InGaZnO4 in a low-density amorphous state at 5.53 g/cm³, O atom (bonded to 1 Ga and 3 Zn; 3.64 Å from the defect) at an O vacancy holding two H (charge +2; as one H on metal and a hydroxyl; the missing O was bonded to 1 Ga and 2 Zn; nearest metals Ga at 2.1 Å, Zn at 2.2 Å, Zn at 2.5 Å, Zn at 3.3 Å and Ga at 3.9 Å)
functional: LAK on r²SCAN geometries
remark: such values missed their lab check; a learned potential made the glass
quadrupole coupling C_Q of ¹⁷O: 1.84 MHz

an isolated pair of neutral B and Si atoms, lowest electronic state found, head-on collision, by centre-of-mass energy
functional: scalar-relativistic Hartree-Fock
remark: not checked against measurements
distance of closest approach (at 1 eV): 1.459 Å
distance of closest approach (at 3 eV): 1.384 Å
distance of closest approach (at 10 eV): 1.214 Å
distance of closest approach (at 30 eV): 0.952 Å
distance of closest approach (at 100 eV): 0.652 Å
distance of closest approach (at 300 eV): 0.4484 Å

SnAuLi2 [F-43m, #216], r2SCAN-optimized geometry
functional: LAK + Boltzmann transport with a constant mean free path
remark: the same calculation in r2SCAN missed its lab check
ordinary weak-field Hall coefficient at 295 K (negative if electron-like): 2.32 ×10⁻¹⁰ m³/C

adsorbed CN on the Si-terminated (112) surface of tetragonal WSi2, periodic surface cell of 1.24 square nanometres
functional: RPBE//rev-vdW-DF2
remark: not checked against measurements; the surface itself rearranges; at best metastable in rev-vdW-DF2; may be far too high, as forms that rebuild the surface were set aside
mean formation energy per adsorbate (14.5 per nm², against CH4(g), NH3(g) and H2(g)): 3.50 eV

regular Ga–O bond near the interface between amorphous InGaZnO4 and amorphous HfO2 on top of it, 1.4 Å into the amorphous InGaZnO4 from interface 1, total charge 0, reaction: among the atoms of Ga-O + HF, a step that breaks Ga-O, In-O, In-O, In-O, In-F, In-O, In-O, Zn-O, Zn-O, O-Hf, O-Hf and Hf-O and forms Ga-F, Ga-O, Ga-O, Ga-O, In-O, In-O, In-O, In-O, Zn-O, O-Hf, Hf-O, Hf-O and Hf-H
functional: RPBE
remark: one path at one site in one model; may include a change elsewhere in the stack; not checked against measurements
reaction energy (final less initial state): 1.07 eV

non-crystalline In–Ga–Zn oxide with [In]:[Ga]:[Zn] = 5:1:6, In atom (bonded to 4 O at 2.05 to 2.10 Å), quenched structure 2, no defects
functional: LAK on r²SCAN geometries
remark: such values missed their lab check, which had only other elements; a learned potential made the glass
quadrupole coupling C_Q of ¹¹⁵In: 157 MHz

SiH2F2 adsorbed on W(110)
functional: r²SCAN+rVV10//rev-vdW-DF2
remark: the same calculation in rev-vdW-DF2 missed its lab check on binding energies
harmonic free energy of adsorption at 10 Pa (200 °C): -1.49 eV
harmonic free energy of adsorption at 10 Pa (300 °C): -1.23 eV
harmonic free energy of adsorption at 10 Pa (400 °C): -0.98 eV

Ru(cyclo-CH2CHCHCHCHCH)(CO)3 adsorbed on the Ru(10-15) surface
functional: RPBE//rev-vdW-DF2
remark: the same calculation in rev-vdW-DF2 missed its lab check
formation energy (against Ru(s), CH4(g), H2O(g) and H2(g)): 11.40 eV

wurtzite GaN co-doped with Zn (4.17% of cation sites) and Hf (4.17% of cation sites), zero stress, one Ga44Zn2Hf2N48 special quasirandom structure (SQS)
functional: LDA
remark: the same calculation in r2SCAN+rVV10 missed its lab check
optical permittivity perpendicular to c: 5.80
optical permittivity along c: 6.01

Bi2Pd5 [C2/m, #12], r²SCAN geometry, b < c < a setting
functional: r²SCAN + Boltzmann transport with a constant mean free path
remark: not checked against measurements
transverse orbital magnetoresistance Δρ/ρ (averaged over three axes, with field times mean free path at 100 T nm): 3.9 %
transverse orbital magnetoresistance Δρ/ρ (averaged over three axes, with field times mean free path at 1000 T nm): 75 %
longitudinal orbital magnetoresistance Δρ/ρ (averaged over three axes, with field times mean free path at 100 T nm): 2.3 %
longitudinal orbital magnetoresistance Δρ/ρ (averaged over three axes, with field times mean free path at 1000 T nm): 33 %

3C-SiC (F-43m) with In on 1.56% of the C sites (7.6×10²⁰ cm⁻³), periodic array of neutral dopants, at the undoped r2SCAN lattice, no spin-orbit coupling
functional: LAK on r²SCAN geometries
remark: not checked against measurements
calculated mean energy of the lowest minority-spin impurity band in the gap (above the valence band edge): 1.58 eV
calculated bottom of the lowest minority-spin impurity band in the gap (above the valence band edge): 1.44 eV
calculated top of the lowest minority-spin impurity band in the gap (above the valence band edge): 2.05 eV
filling of the lowest minority-spin impurity band in the gap: 97 %
share on In of the lowest minority-spin impurity band in the gap: 31 %
share on In's neighbors of the lowest minority-spin impurity band in the gap: 28 %

1.0×10²¹ cm⁻³ Sn-doped SiC (polytype 4H, P63mc, Si-site dopant fraction 2.08%), neutral dopant in a periodic supercell, hexagonal site with 4 C neighbors, undoped r2SCAN lattice parameters, 3m site symmetry, without SOC
functional: HSE06 on r²SCAN geometries
remark: not checked against measurements; another form is close in energy, and other methods may prefer it
band velocity relative to the undoped band's (corrected for the array's band folding, conduction band, at the level that one electron per dopant would reach): 1
spectral weight kept by the unfolded band (conduction band, at the level that one electron per dopant would reach): 98 %
share of the band on Sn (conduction band, at the level that one electron per dopant would reach): 1.2 %
share of the band on the replaced atom before doping (conduction band, at the level that one electron per dopant would reach): 1.5 %